First-principles data

Neutral antisite Ga on the Ge sublattice (5-fold site) in Ba<sub>2</sub>AgGa<sub>4</sub>Ge<sub>3</sub> [P-4m2, #115] (supercell size: 30 atoms) was studied in r²SCAN, where its DOS within ~0.4 eV of E<sub>F</sub> equals 0.322 states/eV per atom.
Within HSE12s, Hf5Co2Sb [Fmmm] is found to have a DOS within ~0.4 eV of E<sub>F</sub> of 0.732 states/eV per atom.
Within r2SCAN+rVV10, Ni<sub>7</sub>Si [Fm-3m, #225] is found to have a DOS within ~0.4 eV of E<sub>F</sub> of 0.906 states/eV per atom, a spin polarisation near the Fermi level of -57.76 % and a maximum local spin moment of 0.827 μB.
A neutral Bi vacancy defect in Mg<sub>8</sub>Bi [I4/mmm, #139] (supercell size: 72 atoms) was studied in vdW-DF-C09, where its DOS within ~0.4 eV of E<sub>F</sub> equals 0.407 states/eV per atom.
Cu substituting for Pd (site 1 of 4) in Pt3Pd7 [P-1] (1 in 21) was studied in optB88-vdW, where its DOS within ~0.4 eV of E<sub>F</sub> equals 1.567 states/eV per atom.
Within rev-vdW-DF2, Hf<sub>3</sub>Zn<sub>3</sub>N [Fd-3m, #227] is found to have a DOS within ~0.4 eV of E<sub>F</sub> of 0.583 states/eV per atom.
Within r²SCAN, a neutral Zr vacancy defect (site 2 of 4) in HfZr<sub>4</sub>TiN<sub>6</sub> [P3m1, #156] (supercell size: 36 atoms) is found to have a DOS within ~0.4 eV of E<sub>F</sub> of 0.312 states/eV per atom.
Substitutional C on the O site in Sc<sub>3</sub>SnO [Pm-3m, #221] (substituted fraction x = 1/8) was studied in HSE03, where its DOS within ~0.4 eV of E<sub>F</sub> equals 0.786 states/eV per atom.
Within BEEF-vdW, a neutral Au vacancy (site 2 of 5) in MgMnAu14 [P4/mmm] (32-atom cell) is found to have a DOS within ~0.4 eV of E<sub>F</sub> of 0.355 states/eV per atom, a spin polarisation near the Fermi level of -16.31 %, a total magnetization of the cell of 9.037 μB and a maximum local spin moment of 4.153 μB.
Within r²SCAN, substitutional Rh on the Ir site (site 2 of 3) in W<sub>2</sub>Ir<sub>5</sub>Pt [Amm2, #38] (substituted fraction x = 1/20) is found to have a DOS within ~0.4 eV of E<sub>F</sub> of 0.639 states/eV per atom.
Within TM, substitutional Hf on the Zr site in ZrMnFeP<sub>2</sub> [I-4m2, #119] (substituted fraction x = 1/5) is found to have a DOS within ~0.4 eV of E<sub>F</sub> of 0.588 states/eV per atom.
Substitutional Ga on the Ti site in C15 TiCo<sub>2</sub> [Fd-3m, #227] (substituted fraction x = 1/8) was studied in HSE06, where its DOS within ~0.4 eV of E<sub>F</sub> equals 0.804 states/eV per atom.
Within r2SCAN+SOC, substitutional Sb on the Sn site (next to 4 Ge) in Sn<sub>2</sub>Si<sub>4</sub>CGe<sub>5</sub> [R3, #146] (with 12.5% antimony) is found to have a DOS within ~0.4 eV of E<sub>F</sub> of 0.174 states/eV per atom.
Within PBEsol, neutral antisite Mn on the Co sublattice (site 1 of 3) in MnCo<sub>5</sub>Ga<sub>6</sub> [Immm, #71] (supercell size: 24 atoms) is found to have a DOS within ~0.4 eV of E<sub>F</sub> of 0.620 states/eV per atom, a spin polarisation near the Fermi level of -28.13 %, a total magnetization of the cell of 3.655 μB and a maximum local spin moment of 1.795 μB.
A neutral Co vacancy in NbCoAs [Pnma] (24-atom cell) was studied in PBEsol, where its DOS within ~0.4 eV of E<sub>F</sub> equals 0.703 states/eV per atom.
L10 NbIr was studied in AM05, where its DOS within ~0.4 eV of E<sub>F</sub> equals 0.853 states/eV per atom.
Within r2SCAN+D3(BJ), substitutional N on the S site (next to 1 Hf and 2 Sn) in Hf<sub>2</sub>NbSnS<sub>8</sub> [P2/m, #10] (substituted fraction x = 1/16) is found to have a DOS within ~0.4 eV of E<sub>F</sub> of 0.187 states/eV per atom.
Substitutional Ta on the Mo site (next to 4 S and 2 Se) in MoVS<sub>3</sub>Se [P1, #1] (substituted fraction x = 1/4) was studied in rVV10, where its DOS within ~0.4 eV of E<sub>F</sub> equals 0.619 states/eV per atom, its spin polarisation near the Fermi level equals -1.72 %, its total magnetization of the cell equals 1.13 μB and its maximum local spin moment equals 0.372 μB.
Within optB88-vdW, Hf<sub>2</sub>VN<sub>3</sub> [P-3m1, #164] (remark: doubtful) is found to have a DOS within ~0.4 eV of E<sub>F</sub> of 0.543 states/eV per atom.
Within vdW-DF2, W2B2C [Imm2] is found to have a DOS within ~0.4 eV of E<sub>F</sub> of 0.397 states/eV per atom.
Au2SeSO8 [P-4] was studied in LDA (remark: doubtful: the average over energy may be far from the value at the Fermi level itself, and can even change the other way), where its DOS within ~0.4 eV of E<sub>F</sub> equals 0.436 states/eV per atom.
Pb substituting for Sn in L12 Pt3Sn [Pm-3m] (1 in 8) was studied in r²SCAN, where its DOS within ~0.4 eV of E<sub>F</sub> equals 0.321 states/eV per atom.
A neutral N interstitial in MgLaPt [P31m, #157] (supercell size: 27 atoms) was studied in rev-vdW-DF2, where its DOS within ~0.4 eV of E<sub>F</sub> equals 0.621 states/eV per atom.
Pu2Zn3Pd [R-3m] was studied in LDA (remark: not the ground state), where its DOS within ~0.4 eV of E<sub>F</sub> equals 1.999 states/eV per atom, its spin polarisation near the Fermi level equals 64.99 % and its maximum local spin moment equals 4.925 μB.